Computed values

Crystal & Space group & Method & Result \\
\hline
rhombohedral ScCu$_4$ZnAl$_2$ & R$\bar{3}$m, No. 166 & r2SCAN & electron occupation of the 3d subshell per scandium atom 2.0; occupied Sc 3d band center relative to the Fermi level -2.03 eV; electron occupation of the 3d subshell per copper atom 9.7; occupied Cu 3d band center relative to the Fermi level -3.63 eV; electron occupation of the 3d subshell per zinc atom 10; occupied Zn 3d band center relative to the Fermi level -7.84 eV \\
BaSrYNbO6 & P222 & r2SCAN shifted to the HSE06 gap & refractive index along the a axis at 589 nm 2.08; real part of the refractive index for E ∥ b at 589 nm 2.08; index of refraction along c at a wavelength of 589 nm 2.07 \\
ScV3O9 & C2/c & r2SCAN & average Sc Bader charge 2.19 e; average V Bader charge 2.31 e; average O Bader charge -1.01 e \\
triclinic Bi$_4$Nb$_2$O$_{11}$ & P$\bar{1}$, No. 2 & r2SCAN & stiffness coefficient c$_{24}$ 11.1 GPa; stiffness coefficient c$_{25}$ -8.9 GPa; stiffness coefficient c$_{26}$ -7.2 GPa; stiffness coefficient c$_{34}$ -2.5 GPa; stiffness coefficient c$_{35}$ -20.6 GPa; stiffness coefficient c$_{36}$ -2.1 GPa \\
monoclinic Na$_2$SnTeO$_6$ & P2$_1$/c, No. 14 & r2SCAN & enthalpy of formation -1.64 eV per atom \\
Ti2PdZn5 & I4/mmm & r2SCAN & electric field gradient V$_{zz}$ at Ti 1.29 ×10²¹ V/m²; EFG asymmetry parameter η at the Ti site 0.00; absolute value of the nuclear quadrupole coupling constant of titanium 7.72 MHz; highest nuclear quadrupole resonance frequency of titanium 1.66 MHz; electric field gradient V$_{zz}$ at Pd -2.33 ×10²¹ V/m²; EFG asymmetry parameter η at the Pd site 0.00 \\
Li5Co2MnO8 & P1 & r2SCAN+U & n-type DOS effective mass 28 m_0; effective DOS N$_c$ (T = 300 K) 3.6e+21 per cm³; energy of the next same-spin conduction band above the lowest conduction band 0.27 eV; hole mass 10 m_0; hole DOS effective mass 13 m_0; effective density of states for holes at T = 300 K 1.2e+21 per cm³ \\
Y2Ir3PtSi4 & P-4m2 & r2SCAN & volume per atom 16.7 Å³ per atom \\
Sc6Ni5Ag & Cmmm & r2SCAN & shortest Sc–Ni distance 2.69 angstrom; shortest Sc–Ag distance 2.81 angstrom \\
tetragonal Ga$_8$Al & I4/mmm, No. 139 & r2SCAN & bare intraband plasma frequency ħω_p 11.80 eV; minimum Drude plasma frequency over polarization directions 11.36 eV; lowest bulk plasmon energy 13.83 eV; quasi-static Q$_{LSPR}$ (−ε$_1$/ε$_2$) at 633 nm 2.6; solar energy absorption of an opaque layer 6 %; T$_{vis}$ of a 10 nm film 9 % \\
tetragonal Zr$_8$Ta & I4/mmm, No. 139 & r2SCAN & average Zr Bader charge 0.23 e; average Ta Bader charge -1.84 e \\
orthorhombic Y$_3$ScSe$_4$ & Cmmm, No. 65 & r2SCAN & spectral reflectance R(λ) at 450 nm 15 %; spectral reflectance R(λ) at 550 nm 52 %; spectral reflectance R(λ) at 633 nm 73 %; spectral reflectance R(λ) at 650 nm 76 % \\
monoclinic ordered PdGe$_{0.25}$Si$_{0.75}$ & Pm, No. 6 & r2SCAN & bare intraband plasma frequency ħω_p 5.28 eV; minimum Drude plasma frequency over polarization directions 4.80 eV; lowest bulk plasmon energy 18.77 eV; solar energy absorption of an opaque layer 44 %; T$_{vis}$ of a 10 nm film 24 %; width of the hyperbolic region 0.00 eV \\
monoclinic Tl$_2$Ag$_2$HfSe$_4$ & C2/m, No. 12 & r2SCAN+rVV10 shifted to the HSE06 gap & n(0) 3.20; high-frequency relative permittivity 10.3; real part of the complex refractive index at 589 nm 3.89; optical anisotropy Δn in the long-wavelength limit 0.244; birefringence Δn at 589 nm 0.789; direct-transition absorption onset at α = 1 × 10⁴ cm⁻¹ 1.27 eV \\
MnTi3S6 & P-31c & r2SCAN & manganese 3d density of states at the Fermi energy per eV per manganese atom 0.19; titanium 3d density of states at the Fermi energy per eV per titanium atom 1.19; sulfur 3p density of states at the Fermi energy per eV per sulfur atom 0.080 \\
tetragonal Mg$_2$NiAu & P4/mmm, No. 123 & r2SCAN & ρ × λ (worst axis) 9.61 ×10⁻¹⁶ Ω m² \\